Computed values

| crystal | case | method | remark | average length of the bonds undergoing the stretching vibration [Å] |
|---|---|---|---|---|
| α-cristobalite SiO2(101) slab bearing 4.9 single silanols (≡Si-OH) per square nanometer of surface | band of the Hf-O stretch of O bonded to Hf and In (mixed with the bend of OH bonded to Si; one mode per cell) at the reacting site after the step In-O-H* + HfCl4 → In-O-HfCl3* + HCl (earlier: InMe3 binds at O-H and loses Me as CH4, then H2O replaces the grafted group's Me with OH, releasing CH4 (twice)), A_cell = 1.6 nm² | rev-vdW-DF2 | the product may have lower forms | 1.874 |